ordered ZnS0.75Te0.25 [R3m] by hybrid DFT (HSE06) → calculated band gap Eg 1.16 eV
ordered AlAs0.25Sb0.75 [P-4m2], uniaxial ε_[100] = +2%, ε⊥ = 0 by WC → calculated band gap Eg 0.70 eV